DFT results

amorphous phase of In-Ga-Zn-O with 1:4:1 cation stoichiometry, Ga atom (bonded to 4 O at 1.82 to 1.88 Å) (the 2nd highest in coupling of 3 such), pristine, quenched model 6 / r²SCAN with semicore states (remark: such values missed their lab check; a learned potential made the glass; the sign means little, as η is near 1) / ⁷¹Ga QCC (C_Q): -12.9 MHz
amorphous phase of In-Ga-Zn-O with 2:3:1 cation stoichiometry, Ga atom (bonded to 4 O; 2.70 Å from the defect) at an O vacancy (charge 0; the missing O was bonded to 2 In, 1 Ga and 1 Zn; nearest metals Zn at 1.4 Å, In at 1.8 Å, In at 2.3 Å, Ga at 2.7 Å and Ga at 3.8 Å) / HSE06 on r²SCAN geometries (remark: such values missed their lab check; a learned potential made the glass) / ⁷¹Ga QCC (C_Q): 14.6 MHz
amorphous Ga2O3, Ga atom (bonded to 5 O at 1.86 to 2.10 Å), defect-free, quenched sample 6 / LAK on r²SCAN geometries (remark: such values missed their lab check; a learned potential made the glass) / ⁷¹Ga QCC (C_Q): -17.4 MHz
amorphous In-Ga oxide (In:Ga = 1:5), Ga atom (neighbours O at 1.81, 1.84 and 1.87 Å; H at 1.57 Å; nearest metal Ga at 2.94 Å; 1.57 Å from the defect) at interstitial H (charge -1; as H on metal; nearest metals Ga at 1.6 Å, Ga at 2.3 Å, Ga at 2.4 Å, Ga at 2.9 Å and In at 3.2 Å) / DFT-r2SCAN (remark: such values missed their lab check; a learned potential made the glass; usually not the lowest form at this charge) / ⁷¹Ga QCC (C_Q): -15.6 MHz / electric field gradient asymmetry parameter: 0.34
indium gallium oxide (amorphous, 1 In per 2 Ga), Ga atom (bonded to 4 O; 3.77 Å from the defect) at interstitial H (charge -1; as H on metal; nearest metals Ga at 1.5 Å, Ga at 2.5 Å, Ga at 3.0 Å, Ga at 3.1 Å and Ga at 3.3 Å) / DFT-r2SCAN (remark: such values missed their lab check; a learned potential made the glass; usually not the lowest form at this charge) / ⁷¹Ga QCC (C_Q): -27.5 MHz / electric field gradient asymmetry parameter: 0.43
amorphous In-Ga oxide (In:Ga = 1:1), Ga atom (bonded to 4 O at 1.82 to 1.91 Å) (the 2nd highest in coupling of 3 such), defect-free, quenched sample 6 / r²SCAN with semicore states (remark: such values missed their lab check; a learned potential made the glass) / ⁷¹Ga QCC (C_Q): 13.5 MHz
gallium zinc oxide (amorphous, 1 Ga per 1 Zn), Ga atom (bonded to 4 O; 2.50 Å from the defect) at an O vacancy (charge +2; the missing O was bonded to 2 Ga and 1 Zn; nearest metals Zn at 2.1 Å, Ga at 2.1 Å, Ga at 2.5 Å, Ga at 3.1 Å and Ga at 3.7 Å) / DFT-r2SCAN (remark: such values missed their lab check; a learned potential made the glass; includes a lasting rearrangement of the glass) / ⁷¹Ga QCC (C_Q): 49.3 MHz / electric field gradient asymmetry parameter: 0.17
amorphous phase of In-Ga-Zn-O with 3:2:1 cation stoichiometry, Ga atom (bonded to 4 O; 3.72 Å from the defect) at an O vacancy (charge 0; the missing O was bonded to 2 In and 1 Ga; nearest metals In at 1.5 Å, In at 1.8 Å, Ga at 2.2 Å, In at 3.6 Å and Ga at 3.7 Å) / HSE06 on r²SCAN geometries (remark: such values missed their lab check; a learned potential made the glass; the structure isn't a minimum in HSE06) / ⁷¹Ga QCC (C_Q): -7.9 MHz
amorphous Ga-Zn oxide (Ga:Zn = 2:1), Ga atom (bonded to 4 O; 3.22 Å from the defect) at an O vacancy (charge +2; the missing O was bonded to 2 Ga and 1 Zn; nearest metals Zn at 1.9 Å, Ga at 2.5 Å, Ga at 2.8 Å, Ga at 2.8 Å and Ga at 3.2 Å) / HSE06 on r²SCAN geometries (remark: such values missed their lab check; a learned potential made the glass) / ⁷¹Ga QCC (C_Q): 15.5 MHz
amorphous phase of In-Ga-Zn-O with 1:2:1 cation stoichiometry, Ga atom (bonded to 4 O; 3.22 Å from the defect) at an O vacancy holding one H (charge -1; as H on metal; the missing O was bonded to 1 In and 2 Ga; nearest metals Ga at 1.9 Å, Ga at 1.9 Å, Zn at 3.0 Å, Ga at 3.1 Å and Ga at 3.2 Å) / HSE06 on r²SCAN geometries (remark: such values missed their lab check; a learned potential made the glass; it may ionize in a larger cell; metals trap two of the electrons, and in HSE06 such forms are almost never as stable as charge +1; includes a lasting rearrangement of the glass) / ⁷¹Ga QCC (C_Q): 16.7 MHz
amorphous phase of In-Ga-Zn-O with 1:1:4 cation stoichiometry, Ga atom (bonded to 4 O; 2.54 Å from the defect) at interstitial H (charge -1; as a hydroxyl; nearest metals Ga at 2.5 Å, Zn at 2.6 Å, Zn at 2.6 Å, Zn at 2.9 Å and Ga at 2.9 Å) / DFT-r2SCAN (remark: such values missed their lab check; a learned potential made the glass; it may ionize in a larger cell; metals trap two of the electrons, and in HSE06 such forms are almost never as stable as charge +1) / ⁷¹Ga QCC (C_Q): 15.2 MHz / electric field gradient asymmetry parameter: 0.51
InGaZnO4 with an amorphous structure, Ga atom (bonded to 5 O; to 6 O without the defect; 3.64 Å from the defect) at an O vacancy holding one H (charge -1; as H on metal; the missing O was bonded to 1 Ga and 3 Zn; nearest metals Zn at 1.6 Å, Zn at 1.8 Å, Ga at 1.9 Å, Zn at 2.0 Å and In at 3.4 Å) / HSE06 on r²SCAN geometries (remark: such values missed their lab check; a learned potential made the glass; metals trap two of the electrons, and in HSE06 such forms are almost never as stable as charge +1) / ⁷¹Ga QCC (C_Q): 15.6 MHz
amorphous Ga-Zn oxide (Ga:Zn = 5:1), Ga atom (bonded to 4 O; 3.22 Å from the defect) at interstitial H (charge -1; as H on metal; nearest metals Ga at 1.6 Å, Ga at 2.7 Å, Ga at 3.2 Å, Ga at 3.2 Å and Zn at 3.4 Å) / LAK on r²SCAN geometries (remark: such values missed their lab check; a learned potential made the glass; usually not the lowest form at this charge; includes a lasting rearrangement of the glass) / ⁷¹Ga QCC (C_Q): 13.4 MHz
amorphous phase of In-Ga-Zn-O with 2:1:2 cation stoichiometry, Ga atom (bonded to 5 O at 1.86 to 2.33 Å), pristine, quenched model 5 / LAK on r²SCAN geometries (remark: such values missed their lab check; a learned potential made the glass; the sign means little, as η is near 1) / ⁷¹Ga QCC (C_Q): 15.9 MHz
amorphous phase of In-Ga-Zn-O with 1:3:2 cation stoichiometry, Ga atom (bonded to 4 O; 3.27 Å from the defect) at an O vacancy (charge 0; the missing O was bonded to 3 Ga; nearest metals Ga at 1.6 Å, Ga at 2.5 Å, Zn at 2.6 Å, Ga at 2.6 Å and Ga at 3.3 Å) / DFT-r2SCAN (remark: such values missed their lab check; a learned potential made the glass) / ⁷¹Ga QCC (C_Q): -22.7 MHz / electric field gradient asymmetry parameter: 0.48
amorphous phase of In-Ga-Zn-O with 2:1:3 cation stoichiometry, Ga atom (bonded to 4 O; 3.21 Å from the defect) at an O vacancy holding one H (charge +1; as H on metal; the missing O was bonded to 3 In; nearest metals In at 2.1 Å, In at 2.2 Å, In at 2.6 Å, Ga at 2.7 Å and Ga at 3.2 Å) / LAK on r²SCAN geometries (remark: such values missed their lab check; a learned potential made the glass) / ⁷¹Ga QCC (C_Q): -22.2 MHz